[r2SCAN] cubic Dy₂O₃, interstitial K (remark: a lower state may be missing): unpaired electrons (charge +1) = 0.0, unpaired electrons (charge 0) = 1